Calculations on a (11-20)-oriented In2CS surface [R3m] (d_slab = 11.5 Å) with PET-OMat-S (machine-learned potential) yield a surface energy γ of 0.69 J m⁻².

With optB88-vdW, we obtain for a (110) film of Hf2Au (about 9 Å thick, with Zn for the outermost Au) a calculated electronic band gap of 0.00 eV.

With LDA+U, we obtain for a Mg-for-Mn substitution in LiNbO3-type manganese metatitanate (on 1 of 8 sublattice sites) a total spin magnetic moment of the cell of 5 μB and a highest spin moment of any atom of 4.488 μB.

Calculations on a 2D slab of SnPbSe2Te [R3m] (3-layer slab) with DFT-LDA (remark: doubtful) yield a vacuum work function of 5.22 eV.

With DFT (PBE), we obtain for Sb substituting for Mo in WMoSe4 [P-1] (1 in 4) a highest spin moment of any atom of 0.310 μB.

With DFT (PBEsol), we obtain for a (110)-oriented Ni2Fe3 surface [I4/mmm] (d_slab = 3.5 Å) a surface energy γ of 3.09 J m⁻².

With DFT (PBEsol), we obtain for a neutral Li vacancy in layered LiTiO2 [R-3m] (28-atom cell) a mean outward displacement of first-shell atoms from the defect site of 0.084 Å and a maximum change in position of a host atom of 0.086 Å.

With PET-OMat-S (machine-learned potential), we obtain for Cr3AlCd2S8 [R-3m] a volume per atom of 19.7 Å³/atom.

With r2SCAN meta-GGA, we obtain for a slab model of the (100) surface of Ag3Ni2 (roughly 8 Å in thickness, outermost Ag sites occupied by Mg) a density of electronic states g(E) within roughly 0.2 eV on either side of the Fermi level of 0.643 states/eV per atom.

Calculations on a (11-20)-oriented ordered In0.8Ga0.2Sb surface [R3m] (d_slab = 9.1 Å) with DFT (PBEsol) yield a surface energy γ of 0.43 J m⁻².

With GFN1-xTB (tight binding), we obtain for a P-for-S substitution (site 1 of 4) in Mo3S4SeTe [Cm] (on 1 of 20 sublattice sites) (remark: doubtful: it relaxed to a cell whose proportions differ from the given one's by over 8%) a calculated widest band gap in the vicinity of the Fermi level of 0.874 eV and a calculated E_LUMO − E_HOMO of 0.000 eV.

With RPBE, we obtain for a (010)-oriented ordered AlP0.6As0.4 surface [Imm2] (d_slab = 9.8 Å) (remark: doubtful: it includes the strain energy of another functional's geometry) a surface energy γ of 0.61 J m⁻².